DFT results

ωB97M-V/SMD//B3LYP-D4 gives the first transition state in the aqueous cleavage of the Si-N bond of Si(OH)3-NHSi(OH)3 (a cluster model of silicon nitride) by F⁻ (3 further explicit waters, etchant at 1 mol/L, associative path; at this point: Si-F forms) a WBI of the Si–N bond to the leaving group of 0.75, an intrinsic atomic orbital partial charge on the central silicon atom of 1.87 e, a leaving-nitrogen IAO charge of -1.22 e and a Si-F WBO (bond being formed) of 0.21.
r²SCAN gives In-site-doped InP (F-43m) with 6.1×10²⁰ Si atoms per cm³ (3.12% of that sublattice) (periodically repeated neutral impurity, at the pure host's r2SCAN+rVV10 lattice constants, SOC not included) (remark: not checked against measurements) a valence-band shift ΔEv relative to the undoped crystal, aligned at the host cores of -0.060 eV, a VBM spectral weight of 96 %, a percentage contribution of silicon to the valence band maximum (VBM) of 0.3 %, a conduction-band shift ΔEc relative to the undoped crystal, aligned at the host cores of -0.131 eV, a Bloch character retained by the conduction band edge of 91 % and a projection of the CBM state onto Si of 2.8 %.
r2SCAN on HSE06 geometries predicts that the nitrogen-fluorine pair (N_C–F_i) in 4H-SiC (4H polytype, charge +1, spin 1/2, on the quasi-cubic site of C, about Cs symmetry, nucleus: C with 4 Si at 1.87 to 1.91 Å, 2.55 Å from the atom with the most spin, mean of 2 alike) (remark: this charge is never the stable one; in a test radical the isotropic part was over 25% off the all-electron value) has an isotropic ¹³C hyperfine coupling constant of 27.9 MHz and an axial component b of the carbon-13 hyperfine tensor (A∥ = a + 2b) of 8.59 MHz.
r²SCAN gives an In atom (bonded to 5 O; 3.90 Å from the defect) at an O vacancy holding one H (charge -1; as H on metal; the missing O was bonded to 1 In and 2 Ga; nearest metals Ga at 1.8 Å, Ga at 1.8 Å, In at 2.1 Å, Ga at 3.6 Å and Ga at 3.6 Å) in amorphous In-Ga-Zn oxide (In:Ga:Zn = 2:3:1) (remark: not checked against measurements; a learned potential made the glass; it may ionize in a larger cell; metals trap two of the electrons, and in HSE06 such forms are almost never as stable as charge +1; without the cell's charged background, about 0.2 eV higher per unit of positive charge; with the core hole its sign may differ) an initial-state In 1s core-level binding energy shift relative to the In average in the defect-free film of 0.10 eV and an initial-state In 1s core-level shift (CLS) from the same atom's binding energy in the pristine structure of -0.08 eV.
HSE06 (partly with r2SCAN force constants) + T-matrix and Boltzmann transport predicts that an interstitial molybdenum atom (Mo_i) in zinc-blende GaAs in F-43m (electrically neutral, 1x10^20 defects/cc) (remark: the same calculation in r2SCAN missed its lab check; from a small supercell, whose images affect the defect strongly) has a κL (300 K, massless defect, IFC perturbation only) of 25.6 W/m-K.
r²SCAN gives an In atom (bonded to 6 O at 2.06 to 2.57 Å) in amorphous In-Ga mixed oxide with a molar In-to-Ga ratio of 2:1 (defect-free quenched configuration #1) (remark: such values missed their lab check, which had only other elements; a learned potential made the glass) a ¹¹⁵In nuclear quadrupole coupling constant (C_Q) of 228 MHz and a quadrupole asymmetry parameter η of 0.82.
B2GP-PLYP-D3(BJ)//ωB97X-D3(BJ) predicts that the gas-phase ion-pair formation e⁻ + AlF(OH)2 → Al(OH)2⁺ + F⁻ + e⁻ (remark: not checked against measurements; a structure keeps a stray imaginary mode) has an Eth (thermochemical, 0 K) of 10.59 eV.
TASK gives an O vacancy with added N near the interface of amorphous Al2O3 on amorphous InGa3Zn2O8 (2.6 Å into the amorphous InGa3Zn2O8 from interface 1) (remark: one site in one model; a metastable level in HSE06; the glass itself may hold the carrier; the same calculation in HSE06 missed its lab check) a defect level (0/-1) above EV of a-InGa3Zn2O8 of 0.91 eV.
optB86b-vdW gives a parallel WSe2 bilayer whose stacking order changes from AbA BcB to AbA CaC as one layer slides over the other (in-plane lattice strained +2% along both axes, site letters run upward, cations lowercase and anions uppercase) (remark: not checked against measurements) a lattice constant (fixed at the monolayer value under this strain) of 3.363 Å, a change in the electrostatic potential jump, upper minus lower vacuum of 116.4 mV, a switchable P_2D (half the absolute change in vertical dipole per area) of 0.515 pC/m, a second-order 2D elastic constant C11 of a single sheet of 108.2 N/m and a second-order 2D elastic constant C12 of a single sheet of 20.3 N/m.
LAK on r2SCAN geometries predicts that an O atom (bonded to 2 In and 1 Ga; 3.73 Å from the defect) at interstitial H (charge -1; as a hydroxyl; nearest metals In at 2.6 Å, Ga at 2.8 Å, Ga at 2.8 Å, In at 2.9 Å and Ga at 3.0 Å) in amorphous In-Ga mixed oxide with a molar In-to-Ga ratio of 3:1 (remark: such values missed their lab check; a learned potential made the glass; it may ionize in a larger cell; metals trap two of the electrons, and in HSE06 such forms are almost never as stable as charge +1) has a NQCC C_Q for ¹⁷O of 5.27 MHz.
LAK + defect scattering theory gives a missing molybdenum atom (v_Mo) in Mo3Al8 in C2/m (the Mo 4i position, monoclinic angle 101°) (remark: not checked against measurements; only the initial slope, as a whole at.% may add far less; may not be converged with the cell's size) an average residual resistivity per at.% over crystal directions, dilute limit of 16400 μΩ cm per at.%.
PBEsol on rescaled r2SCAN geometries gives the C-O interstitial pair in Al2Cu in I4/mcm (θ-phase supercell with 96 lattice sites) (remark: not checked against measurements; only an order of magnitude, with no vibrational entropy) an equilibrium log₁₀[c_pair/(c1 c2)] in dilute solution at 100 °C (c1 and c2 for unpaired atoms, all concentrations per host atom) of 2.9 and an equilibrium log₁₀[c_pair/(c1 c2)] in dilute solution at 400 °C (c1 and c2 for unpaired atoms, all concentrations per host atom) of 2.1.
HSE06 (partly with r2SCAN force constants) + T-matrix and Boltzmann transport gives a substitutional selenium impurity at the nitrogen site (Se_N) in beta-Si3N4 (N 2c site on the threefold axis, +1 charge state, free-carrier scattering neglected, directionally averaged) (remark: the same calculation in r2SCAN missed its lab check on dopants that give free carriers; the defect's scattering is probably a little low; this method makes the pure crystal's conductivity far too high; a defect's relative effect may be much too large) a threshold defect concentration (10% decrease in lattice thermal conductivity κ_lat, 300 K) of 3.6e+18 cm^-3 and a threshold defect concentration (50% decrease in lattice thermal conductivity κ_lat, 300 K) of 6.4e+19 cm^-3.
CCSD(T)//PBE0-D3(BJ) predicts that the gas-phase reaction W(C2H4)(CO)5 → W(C2H4)(CO)4 + CO has a bond dissociation energy at 298 K (as an enthalpy) of 153.3 kJ mol⁻¹.
rev-vdW-DF2 on r2SCAN+rVV10 geometries gives one HCl molecule in borophosphosilicate glass with a 3:2:14 molar ratio of boron to phosphorus to silicon (model composition Si28B6P4O75) (most stable site in a single supercell, center 3.07 Å from the nearest unperturbed host atom, shortest guest–host distance d(H–O) = 1.88 Å) (remark: not checked against measurements; the glass is a bond-switching model; for the intact gas, which may also react with the glass) a binding energy of the dissolved species in the host (free gas as zero, negative if bound) of -0.35 eV.
scalar-relativistic CCSD(T) predicts that an isolated pair of neutral In and Cs atoms (lowest electronic state found, head-on collision, by centre-of-mass energy) (remark: not checked against measurements) has a minimum approach distance at an energy of 1000 eV of 0.741 Å and a minimum approach distance at an energy of 3000 eV of 0.533 Å.